| formula | symmetry | system | theory | remark | result |
|---|---|---|---|---|---|
| AlNaSe2 | R3m | - | r2SCAN0 | - | calculated band gap 3.4 eV |
| MnSb2O6 | P-31m | - | LDA | - | formation energy from the elements -1.7 eV per atom |
| ZnPdPtZr | Imm2 | - | PET-OMat-S (machine-learned potential) | - | formation energy from the elements -0.8 eV per atom |
| Al4AsS3 | I4/mmm | - | PBEsol | - | density of states N(E) averaged over approximately E_F ± 0.2 eV 0.329 states/eV per atom |
| Au4Pd4Ge | I4/mmm | - | HSE12s | - | stiffness matrix element C33 126.7 GPa; stiffness matrix element C44 33.55 GPa; ν (Hill average) 0.407; aggregate compressional wave velocity V_P 3.186 km/s; speed of sound (shear waves, polycrystal) 1.260 km/s; θ_D from elastic constants 167.5 K |
| Al3Ni2 | I4/mmm | - | PET-OMat-S (machine-learned potential) | - | lowest ω_opt(Γ) (< 0 if imaginary) 146.3 1/cm |
| Al4SrS7 | C2/c | +1% [010] uniaxial strain | r2SCAN | - | elastic strain energy 0.456 meV/atom; uniaxial stress (tension positive) 0.602 GPa |
| CaGeSeO6 | P312 | - | SevenNet-0 (machine-learned potential) | - | stiffness matrix element C44 41.80 GPa; ν (Hill average) 0.283; aggregate compressional wave velocity V_P 6.440 km/s; speed of sound (shear waves, polycrystal) 3.540 km/s; θ_D from elastic constants 512.3 K |
| MoGe | P4/nmm | - | LDA | - | density of states N(E) averaged over approximately E_F ± 0.2 eV 0.322 states/eV per atom; mean Fermi velocity ⟨v_F⟩ 4.300 10⁵ m/s |
| MoWNbTa | I4/mmm | -1.5% biaxial (001) strain at constant perpendicular cell length | PBEsol | without LO-TO splitting | top zone-centre optical mode 262 1/cm |
| PtWTi2 | Fm-3m | - | EAM (force field) | - | Voigt–Reuss–Hill shear modulus 58.32 GPa; polycrystalline Young's modulus (Hill) 159.8 GPa; stiffness matrix element C11 242.3 GPa; stiffness matrix element C12 185.6 GPa; stiffness matrix element C44 94.07 GPa; ν (Hill average) 0.370 |
| Au3Na2KSb2 | R-3m | - | PET-OMAD-S (machine-learned potential) | - | K_0 30 GPa |